{"compound": "amorphous In-Ga-Zn oxide (In:Ga:Zn = 1:4:1)", "system": "O atom (bonded to 2 Ga and 1 Zn; 3.53 Å from the defect) at an O vacancy holding two H (charge +2; as one H on metal and a hydroxyl; the missing O was bonded to 3 Ga and 1 Zn; nearest metals Ga at 1.8 Å, Ga at 2.0 Å, Ga at 2.4 Å, Zn at 2.7 Å and Ga at 3.5 Å)", "method": "r2SCAN", "remark": "such values missed their lab check; a learned potential made the glass", "¹⁷O QCC (C_Q) [MHz]": 6.30, "asymmetry η_Q of the quadrupole coupling tensor": 0.34}
{"compound": "amorphous mixed oxide of indium, gallium and zinc in the atomic proportions 5:1:3", "system": "O atom (bonded to 2 In and 2 Zn; 3.67 Å from the defect) at an O vacancy (charge 0; the missing O was bonded to 2 In and 2 Zn; nearest metals Zn at 1.5 Å, In at 1.9 Å, In at 2.0 Å, Zn at 2.9 Å and Zn at 3.5 Å)", "method": "r2SCAN", "remark": "such values missed their lab check; a learned potential made the glass; the structure isn't a minimum in HSE06; the sign means little, as η is near 1", "¹⁷O QCC (C_Q) [MHz]": -1.95, "asymmetry η_Q of the quadrupole coupling tensor": 0.98}
{"compound": "indium gallium oxide (amorphous, 1 In per 5 Ga)", "system": "O atom (bonded to 3 Ga at 1.82 to 1.91 Å), defect-free, quenched sample 7", "method": "HSE06 on r²SCAN geometries", "remark": "such values missed their lab check; a learned potential made the glass", "¹⁷O QCC (C_Q) [MHz]": 4.97}
{"compound": "amorphous Ga2O3", "system": "O atom (bonded to 3 Ga; 2.73 Å from the defect) at interstitial H (charge -1; as a hydroxyl; nearest metals Ga at 2.4 Å, Ga at 2.4 Å, Ga at 2.6 Å, Ga at 2.6 Å and Ga at 2.6 Å)", "method": "r2SCAN", "remark": "such values missed their lab check; a learned potential made the glass; metals trap two of the electrons; includes a lasting rearrangement of the glass", "¹⁷O QCC (C_Q) [MHz]": 5.66, "asymmetry η_Q of the quadrupole coupling tensor": 0.59}
{"compound": "amorphous In-Zn oxide (In:Zn = 2:1)", "system": "O atom (bonded to 3 In and 1 Zn; to 4 In without the defect; 3.33 Å from the defect) at an O vacancy holding one H (charge -1; as H on metal; the missing O was bonded to 3 In; nearest metals In at 1.9 Å, In at 2.0 Å, In at 2.7 Å, Zn at 3.0 Å and Zn at 3.1 Å)", "method": "HSE06 on r²SCAN geometries", "remark": "such values missed their lab check; a learned potential made the glass; it may ionize in a larger cell; metals trap two of the electrons, and in HSE06 such forms are almost never as stable as charge +1", "¹⁷O QCC (C_Q) [MHz]": 3.06}
{"compound": "gallium zinc oxide (amorphous, 1 Ga per 1 Zn)", "system": "O atom (bonded to 1 Ga and 2 Zn; 3.10 Å from the defect) at an O vacancy (charge +2; the missing O was bonded to 1 Ga and 2 Zn; nearest metals Zn at 1.9 Å, Ga at 2.4 Å, Zn at 2.4 Å, Ga at 2.7 Å and Zn at 2.8 Å)", "method": "HSE06 on r²SCAN geometries", "remark": "such values missed their lab check; a learned potential made the glass; the sign means little, as η is near 1", "¹⁷O QCC (C_Q) [MHz]": 3.39}
{"compound": "gallium zinc oxide (amorphous, 5 Ga per 1 Zn)", "system": "O atom (bonded to 3 Ga; 2.80 Å from the defect) at an O vacancy (charge 0; the missing O was bonded to 3 Ga and 1 Zn; nearest metals Ga at 1.6 Å, Ga at 1.8 Å, Ga at 2.1 Å, Zn at 2.7 Å and Ga at 3.5 Å)", "method": "r2SCAN", "remark": "such values missed their lab check; a learned potential made the glass", "¹⁷O QCC (C_Q) [MHz]": 5.54, "asymmetry η_Q of the quadrupole coupling tensor": 0.45}
{"compound": "indium gallium oxide (amorphous, 2 In per 1 Ga)", "system": "O atom (bonded to 3 In and 1 Ga at 1.84 to 2.57 Å), defect-free, quenched sample 4", "method": "HSE06 on r²SCAN geometries", "remark": "such values missed their lab check; a learned potential made the glass", "¹⁷O QCC (C_Q) [MHz]": 3.15}
{"compound": "indium gallium oxide (amorphous, 1 In per 2 Ga)", "system": "O atom (bonded to 1 In and 2 Ga; 2.91 Å from the defect) at an O vacancy holding one H (charge -1; as H on metal; the missing O was bonded to 1 In and 3 Ga; nearest metals Ga at 1.7 Å, Ga at 1.9 Å, Ga at 2.2 Å, In at 2.5 Å and Ga at 3.4 Å)", "method": "HSE06 on r²SCAN geometries", "remark": "such values missed their lab check; a learned potential made the glass; it may ionize in a larger cell; metals trap two of the electrons, and in HSE06 such forms are almost never as stable as charge +1; the sign means little, as η is near 1", "¹⁷O QCC (C_Q) [MHz]": 4.93}
{"compound": "amorphous mixed oxide of indium, gallium and zinc in the atomic proportions 5:1:6", "system": "O atom (bonded to 2 In and 2 Zn at 1.92 to 2.40 Å), defect-free, quenched sample 7", "method": "HSE06 on r²SCAN geometries", "remark": "such values missed their lab check; a learned potential made the glass", "¹⁷O QCC (C_Q) [MHz]": 4.90}
{"compound": "amorphous In-Zn oxide (In:Zn = 5:1)", "system": "O atom (bonded to 3 In; 3.23 Å from the defect) at an O vacancy holding two H (charge 0; as two H on metals; the missing O was bonded to 3 In; nearest metals In at 1.8 Å, In at 2.2 Å, In at 2.3 Å, In at 3.1 Å and In at 3.3 Å)", "method": "HSE06 on r²SCAN geometries", "remark": "such values missed their lab check; a learned potential made the glass; includes a lasting rearrangement of the glass", "¹⁷O QCC (C_Q) [MHz]": 3.26}
{"compound": "indium zinc oxide (amorphous, 1 In per 2 Zn)", "system": "O atom (bonded to 1 In and 3 Zn; 4.00 Å from the defect) at interstitial H (charge +1; as a hydroxyl; nearest metals Zn at 2.3 Å, Zn at 2.4 Å, Zn at 2.5 Å, In at 2.6 Å and Zn at 2.7 Å)", "method": "r2SCAN", "remark": "such values missed their lab check; a learned potential made the glass; includes a lasting rearrangement of the glass", "¹⁷O QCC (C_Q) [MHz]": 0.77, "asymmetry η_Q of the quadrupole coupling tensor": 0.66}